Simulation summary

Compound & Symmetry & System & Functional & Remark & Result \\
\hline
MgVN2 & R-3m & (11-20) surface, 5.8 Å film & PBEsol+DMFT & - & largest persistent d-electron local moment in the paramagnet 0.627 μ_B; max. d-shell μ$_{inst}$ 1.722 μ_B; quasiparticle mass enhancement 1.683 \\
AlGa$_{5}$Te$_{6}$ & Cm & - & rVV10 & doubtful: it relaxed to a cell whose proportions differ from the given one's by over 8% & formation energy from the elements -0.34 eV per atom \\